DFT-PBEsol gives the (10-10) surface of V in Im-3m (11.1 Å film) a surface formation energy of 2.97 J m⁻². Experimentally, V (bcc, Im-3m) has a mean surface energy of 2.5 J/m².
GAM gives sodium on the magnesium site (site 1 of 2) in dimagnesium silicate (Mg2SiO4) in P-3m1 (sublattice concentration 1/12) a substitutional energy of 3.39 eV.
TASK predicts that a (110) slab of Ru4Zr5Hf in P4/mmm (6.9 Å thick) has a work function φ of 3.82 eV.
DFT (LDA) gives mercury on the zinc site (site 1 of 4) in Zn7BeTe8 in Amm2 (sublattice concentration 1/14) (remark: doubtful: it includes the strain energy of another functional's geometry) a substitutional energy of 0.64 eV.
MACE-MPA-0 (machine-learned potential) gives neutral chromium on the titanium site in MnCr2Ti in F-43m (relative to the pure elements, supercell of 32 atoms) an energy of formation of 0.28 eV.
vdW-DF-C09 gives a (101) slab of SnAlMg4 in P4/mmm (3.9 Å thick) (remark: doubtful: it includes the strain energy of another functional's geometry) a surface formation energy of 0.78 J m⁻².
optB88-vdW predicts that a (100) slab of In3Pd2Mg2 in C2/m (13.7 Å thick) has a work function φ of 3.93 eV.
DFT-r2SCAN gives Rb4CaCdSn2 in C2/m a Cd–neighbour distance averaged over the 2 closest atoms of 2.796 Å and a Ca–neighbour distance averaged over the 2 closest atoms of 3.109 Å.